DFT results

Crystal & Symmetry & Case & Functional & Remark & Result \\
\hline
CuNb$_3$ & Pm-3n, no. 223 & - & DFT-PBEsol & - & DOS within ~0.4 eV of E$_F$ 1.137 states/eV per atom \\
Cu$_4$GdYb & I-4m2, no. 119 & - & DFT (r2SCAN) & 4f moments left out & magnetization M 1.2 Bohr magnetons per atom \\
Pd$_3$Te & I-4, no. 82 & (110)-oriented surface, 14.4 Å slab & DFT (r2SCAN) & - & ⟨d$_{NN}$⟩ 2.627 angstrom; slab thickness between the outermost nuclei 12.55 angstrom; minimum distance between any two atoms 2.578 angstrom \\
AgRaSF & P4/nmm, no. 129 & (100)-oriented surface, 6.4 Å slab & TASK & - & E$_{vac}$ − E$_{VBM}$ 3.5 eV \\
Cu$_2$Ni$_2$Ru & R-3m, no. 166 & (11-20)-oriented surface, 8.9 Å slab & WC & - & calculated energy band gap 0.0 eV \\
AuFe$_4$Ta & F-43m, no. 216 & - & PBEsol+DMFT & - & maximum long-time d-shell magnetic moment in the paramagnetic phase 1.357 μ_B; largest instantaneous d-shell magnetic moment 2.164 μ_B \\
AlSiCN & P3m1, no. 156 & (11-20)-oriented surface, 6.2 Å slab & hybrid DFT (HSE06) & - & surface formation energy 2.6 J/m2 \\
Hf4SnC2Se & P-6m2 & - & DFT (r2SCAN) & - & a-axis lattice constant 3.388 angstrom; lattice parameter c 13.38 angstrom \\
Al$_3$Pd$_2$Co & P4/mmm, no. 123 & substitutional gold on the cobalt site, sublattice concentration 1/4 & r²SCAN+rVV10 & doubtful & net spin magnetisation per cell 3.373 μ_B \\
Sn$_2$Mg & R32, no. 155 & substitutional indium on the magnesium site, sublattice concentration 1/8 & DFT-PBEsol & - & substitution energy E$_{sub}$ 0.2 eV \\
AlCuF$_6$ & R-3, no. 148 & (11-20)-oriented surface, 7.3 Å slab & DFT-PBEsol & - & highest spin moment of any atom 1.035 μ_B \\
Mo$_2$W$_3$Ta$_3$ & Amm2, no. 38 & substitutional vanadium on the tantalum site (next to 2 Mo, 2 Ta and 4 W), sublattice concentration 1/12 & DFT (r2SCAN) & - & a-axis lattice constant 4.521 angstrom; cell length b 9.046 angstrom; lattice parameter c 6.385 angstrom; average of the 8 shortest interatomic distances from the doping site 2.734 angstrom; change in cell volume per atom -0.804 % \\
Pt13Ag3 & P-6m2 & Ir substituting for Pt (next to 2 Ag and 10 Pt), 1 in 26 & DFT-PBEsol & - & substitution energy E$_{sub}$ 0.5 eV \\
In$_2$Cu$_3$Pd$_3$ & Pmmm, no. 47 & - & BEEF-vdW & - & DOS within ~0.4 eV of E$_F$ 0.343 states/eV per atom \\
Ga$_3$NPSb & Imm2, no. 44 & (100)-oriented surface, 5.5 Å slab & r²SCAN+D3(BJ)-ATM & - & DOS within ~0.2 eV of E$_F$ 0.158 states/eV per atom \\
Cs2ScAgF6 & Fm-3m & (110) surface, 6.3 Å film & hybrid DFT (HSE06) & - & calculated lowest direct bandgap 5.206 eV \\